the tetragonal (P42/nmc) phase of ZrO2 doped with Y on 6.25% of cation sites, with 1.56% of the O sites vacant for charge compensation (-1% biaxial strain relative to the polar phase's (111) plane, lowest-energy orientation for this phase, one Zr30Y2O63 SQS cell) was studied in r2SCAN+rVV10 (remark: this method missed its lab check), where its energy difference from the polar Pca2_1 film, E − E_film(Pca2_1) equals -5.3 meV per formula unit.
vacancy-compensated Ba-doped ZrO2 in the antipolar Pbca structure, 3.12% Ba on cation sites, 1.56% V_O on O sites (+2% biaxial strain relative to the polar phase's (001) plane, lowest-energy orientation for this phase, one Zr31BaO63 SQS cell) was studied in r2SCAN+rVV10 (remark: not checked against measurements), where its energy difference from the polar Pca2_1 film, E − E_film(Pca2_1) equals -26.8 meV per formula unit.
monoclinic (P21/c) HfO2 with Ca on 3.12% of the cation sites and compensating vacancies on 1.56% of the O sites (clamped to the polar phase's (111) plane at +2% biaxial strain, in its own lowest orientation, one quasi-random Hf31CaO63 cell) was studied in r2SCAN (remark: not checked against measurements), where its energy difference from the polar Pca2_1 film, E − E_film(Pca2_1) equals -13.2 meV per formula unit.
P21/c HfO2 with 6.25% of the cations replaced by Ce (+1% biaxial strain relative to the polar phase's (111) plane, lowest-energy orientation for this phase, one Hf30Ce2O64 SQS cell) was studied in HSE06 on r2SCAN+rVV10 geometries (remark: not checked against measurements; the monoclinic phase is strongly distorted), where its energy difference from the polar Pca2_1 film, E − E_film(Pca2_1) equals 16.2 meV per formula unit.
Within r2SCAN, ZrO2 in the antipolar Pbca structure with a cation-site Ge doping level of 6.25% (0% biaxial strain relative to the polar phase's (001) plane, lowest-energy orientation for this phase, one Zr30Ge2O64 SQS cell) (remark: not checked against measurements) is found to have an energy difference from the polar Pca2_1 film, E − E_film(Pca2_1) of 31.6 meV per formula unit.
the tetragonal (P42/nmc) phase of Hf0.5Zr0.5O2 doped with Al on 6.25% of cation sites, with 1.56% of the O sites vacant for charge compensation (-2% biaxial strain relative to the polar phase's (111) plane, lowest-energy orientation for this phase, one Hf15Zr15Al2O63 SQS cell) was studied in HSE06 on r2SCAN+rVV10 geometries (remark: the same calculation in r2SCAN+rVV10 missed its lab check; the polar phase is strongly distorted; the tetragonal cell is distorted, and is tetragonal only on average), where its energy difference from the polar Pca2_1 film, E − E_film(Pca2_1) equals -14.3 meV per formula unit.
Hf0.5Zr0.5O2 (Pca2₁) doped with Ce at 6.25% of the cation sublattice (-2% biaxial strain relative to the polar phase's (001) plane, lowest-energy orientation for this phase, one Hf15Zr15Ce2O64 SQS cell) was studied in LDA (remark: not checked against measurements), where its energy difference from the polar Pca2_1 film, E − E_film(Pca2_1) equals -24.4 meV per formula unit.
vacancy-compensated Gd-doped ZrO2 in the antipolar Pbca structure, 6.25% Gd on cation sites, 1.56% V_O on O sites (+2% biaxial strain relative to the polar phase's (001) plane, lowest-energy orientation for this phase, one Zr30Gd2O63 SQS cell) was studied in PBEsol (remark: not checked against measurements), where its energy difference from the polar Pca2_1 film, E − E_film(Pca2_1) equals -15.3 meV per formula unit.
Within LDA, antipolar orthorhombic Pbca ZrO2 (coherent with the (001) plane of the polar phase at +2% biaxial strain, in its own most stable orientation) (remark: not checked against measurements) is found to have an energy difference from the polar Pca2_1 film, E − E_film(Pca2_1) of -21.1 meV per formula unit.
polar orthorhombic (Pca21) Hf0.5Zr0.5O2 with Y on 6.25% of the cation sites and compensating vacancies on 1.56% of the O sites (clamped to the polar phase's (111) plane at 0% biaxial strain, in its own lowest orientation, one quasi-random Hf15Zr15Y2O63 cell) was studied in r2SCAN+rVV10 (remark: not checked against measurements), where its energy difference from the polar Pca2_1 film, E − E_film(Pca2_1) equals 0.0 meV per formula unit.
P21/c ZrO2 with 3.12% of the cations replaced by Sr, charge-balanced by O vacancies at 1.56% site concentration (-2% biaxial strain relative to the polar phase's (001) plane, lowest-energy orientation for this phase, one Zr31SrO63 SQS cell) was studied in LDA (remark: not checked against measurements), where its energy difference from the polar Pca2_1 film, E − E_film(Pca2_1) equals -13.7 meV per formula unit.
monoclinic (P21/c) ZrO2 with Ti on 6.25% of the cation sites (clamped to the polar phase's (111) plane at +2% biaxial strain, in its own lowest orientation, one quasi-random Zr30Ti2O64 cell) was studied in r2SCAN+rVV10 (remark: not checked against measurements), where its energy difference from the polar Pca2_1 film, E − E_film(Pca2_1) equals -10.3 meV per formula unit.
Within LDA, polar orthorhombic (Pca21) HfO2 (clamped to the polar phase's (101) plane at +1% biaxial strain, in its own lowest orientation) (remark: not checked against measurements) is found to have an energy difference from the polar Pca2_1 film, E − E_film(Pca2_1) of -0.1 meV per formula unit.
Within LDA, P21/c ZrO2 with 6.25% of the cations replaced by Ce (+2% biaxial strain relative to the polar phase's (111) plane, lowest-energy orientation for this phase, one Zr30Ce2O64 SQS cell) (remark: not checked against measurements) is found to have an energy difference from the polar Pca2_1 film, E − E_film(Pca2_1) of -6.8 meV per formula unit.
polar orthorhombic (Pca21) Hf0.5Zr0.5O2 with Ga on 6.25% of the cation sites and compensating vacancies on 1.56% of the O sites (clamped to the polar phase's (001) plane at +1% biaxial strain, in its own lowest orientation, one quasi-random Hf15Zr15Ga2O63 cell) was studied in PBEsol (remark: not checked against measurements), where its energy difference from the polar Pca2_1 film, E − E_film(Pca2_1) equals -4.6 meV per formula unit.
Within LDA, P21/c Hf0.5Zr0.5O2 with 6.25% of the cations replaced by Sc, charge-balanced by O vacancies at 1.56% site concentration (+2% biaxial strain relative to the polar phase's (111) plane, lowest-energy orientation for this phase, one Hf15Zr15Sc2O63 SQS cell) (remark: not checked against measurements) is found to have an energy difference from the polar Pca2_1 film, E − E_film(Pca2_1) of -10.8 meV per formula unit.
monoclinic (P21/c) Hf0.5Zr0.5O2 with La on 6.25% of the cation sites and compensating vacancies on 1.56% of the O sites (clamped to the polar phase's (001) plane at -1% biaxial strain, in its own lowest orientation, one quasi-random Hf15Zr15La2O63 cell) was studied in PBEsol (remark: not checked against measurements), where its energy difference from the polar Pca2_1 film, E − E_film(Pca2_1) equals -19.6 meV per formula unit.
Within r2SCAN+rVV10, polar orthorhombic (Pca21) ZrO2 with Si on 6.25% of the cation sites (clamped to the polar phase's (111) plane at -1% biaxial strain, in its own lowest orientation, one quasi-random Zr30Si2O64 cell) (remark: not checked against measurements) is found to have an energy difference from the polar Pca2_1 film, E − E_film(Pca2_1) of 0.0 meV per formula unit.
Within LDA, the tetragonal (P42/nmc) phase of HfO2 doped with Ba on 3.12% of cation sites, with 1.56% of the O sites vacant for charge compensation (-1% biaxial strain relative to the polar phase's (111) plane, lowest-energy orientation for this phase, one Hf31BaO63 SQS cell) (remark: the same calculation in r2SCAN+rVV10 missed its lab check; the tetragonal cell is distorted, and is tetragonal only on average) is found to have an energy difference from the polar Pca2_1 film, E − E_film(Pca2_1) of 37.4 meV per formula unit.
Within PBEsol, P21/c HfO2 with 3.12% of the cations replaced by Mg, charge-balanced by O vacancies at 1.56% site concentration (-2% biaxial strain relative to the polar phase's (111) plane, lowest-energy orientation for this phase, one Hf31MgO63 SQS cell) (remark: not checked against measurements; the monoclinic phase is strongly distorted) is found to have an energy difference from the polar Pca2_1 film, E − E_film(Pca2_1) of 2.5 meV per formula unit.
Within PBEsol, the tetragonal (P42/nmc) phase of HfO2 doped with Al on 6.25% of cation sites, with 1.56% of the O sites vacant for charge compensation (+1% biaxial strain relative to the polar phase's (111) plane, lowest-energy orientation for this phase, one Hf30Al2O63 SQS cell) (remark: the same calculation in r2SCAN+rVV10 missed its lab check; the tetragonal cell is distorted, and is tetragonal only on average) is found to have an energy difference from the polar Pca2_1 film, E − E_film(Pca2_1) of 26.8 meV per formula unit.
Within r2SCAN+rVV10, Gd-substituted polar orthorhombic Hf0.5Zr0.5O2 with Gd on 6.25% of cation sites and 1.56% of the O sites vacant to compensate it (+2% biaxial strain relative to the polar phase's (111) plane, lowest-energy orientation for this phase, one Hf15Zr15Gd2O63 SQS cell) (remark: not checked against measurements) is found to have an energy difference from the polar Pca2_1 film, E − E_film(Pca2_1) of 0.0 meV per formula unit.
Within LDA, the tetragonal (P42/nmc) phase of ZrO2 doped with Sc on 6.25% of cation sites, with 1.56% of the O sites vacant for charge compensation (0% biaxial strain relative to the polar phase's (001) plane, lowest-energy orientation for this phase, one Zr30Sc2O63 SQS cell) (remark: the same calculation in r2SCAN+rVV10 missed its lab check) is found to have an energy difference from the polar Pca2_1 film, E − E_film(Pca2_1) of 6.2 meV per formula unit.
vacancy-compensated Sr-doped HfO2 in the antipolar Pbca structure, 3.12% Sr on cation sites, 1.56% V_O on O sites (0% biaxial strain relative to the polar phase's (111) plane, lowest-energy orientation for this phase, one Hf31SrO63 SQS cell) was studied in r2SCAN (remark: not checked against measurements), where its energy difference from the polar Pca2_1 film, E − E_film(Pca2_1) equals -16.0 meV per formula unit.
oxygen-deficient HfO2 in the antipolar Pbca phase, with 3.12% of oxygen sites empty and no charge compensation (pseudomorphic to the polar phase's (111) plane biaxially strained by -2%, adopting its own minimum-energy orientation, Hf32O62 cell) was studied in HSE06 on r2SCAN+rVV10 geometries (remark: not checked against measurements), where its energy difference from the polar Pca2_1 film, E − E_film(Pca2_1) equals -22.1 meV per formula unit.
Mg-substituted polar orthorhombic ZrO2 with Mg on 3.12% of cation sites and 1.56% of the O sites vacant to compensate it (-2% biaxial strain relative to the polar phase's (111) plane, lowest-energy orientation for this phase, one Zr31MgO63 SQS cell) was studied in PBEsol (remark: not checked against measurements), where its energy difference from the polar Pca2_1 film, E − E_film(Pca2_1) equals 0.0 meV per formula unit.
HfO2 in the antipolar Pbca structure with a cation-site Ti doping level of 6.25% (-3% biaxial strain relative to the polar phase's (111) plane, lowest-energy orientation for this phase, one Hf30Ti2O64 SQS cell) was studied in r2SCAN+rVV10 (remark: not checked against measurements), where its energy difference from the polar Pca2_1 film, E − E_film(Pca2_1) equals -31.7 meV per formula unit.
Within HSE06 on r2SCAN+rVV10 geometries, vacancy-compensated Al-doped ZrO2 in the antipolar Pbca structure, 6.25% Al on cation sites, 1.56% V_O on O sites (+2% biaxial strain relative to the polar phase's (111) plane, lowest-energy orientation for this phase, one Zr30Al2O63 SQS cell) (remark: not checked against measurements; the polar phase is strongly distorted) is found to have an energy difference from the polar Pca2_1 film, E − E_film(Pca2_1) of 46.0 meV per formula unit.
Within r2SCAN, polar orthorhombic (Pca21) Hf0.5Zr0.5O2 with Mg on 3.12% of the cation sites and compensating vacancies on 1.56% of the O sites (clamped to the polar phase's (001) plane at -2% biaxial strain, in its own lowest orientation, one quasi-random Zr16Hf15MgO63 cell) (remark: not checked against measurements) is found to have an energy difference from the polar Pca2_1 film, E − E_film(Pca2_1) of -23.7 meV per formula unit.
Within HSE06 on r2SCAN+rVV10 geometries, oxygen-deficient HfO2 in the antipolar Pbca phase, with 1.56% of oxygen sites empty and no charge compensation (pseudomorphic to the polar phase's (111) plane biaxially strained by 0%, adopting its own minimum-energy orientation, Hf32O63 cell) (remark: not checked against measurements) is found to have an energy difference from the polar Pca2_1 film, E − E_film(Pca2_1) of -14.5 meV per formula unit.